Simulation summary

At the DFT (r2SCAN) level, a Ga atom (bonded to 5 O; 3.81 Å from the defect) at interstitial H (charge +1; as a hydroxyl; nearest metals Zn at 2.5 Å, Zn at 2.5 Å, In at 2.6 Å, In at 2.8 Å and In at 3.1 Å) in InGaZnO4 in the amorphous state (remark: such values missed their lab check; a learned potential made the glass; includes a lasting rearrangement of the glass) shows a quadrupole coupling C_Q of ⁷¹Ga of -13.1 MHz and a field-gradient asymmetry η of 0.34.